formula	symmetry	system	method	remark	density of states within about 0.4 eV of the Fermi level [states/eV per atom]
Hf$_{2}$Zr$_{2}$H$_{7}$O	Cmm2	1 + 1 superlattice	AM05	doubtful	0.288